| crystal | space group | functional | frequency of the highest polar LO mode [cm-1] |
|---|---|---|---|
| K2NaInP2 | Ibam | r2SCAN and r2SCAN+rVV10 | 293 |
| monoclinic silver dithionate (AgSO3) | P2_1/c | r2SCAN meta-GGA | 1270 |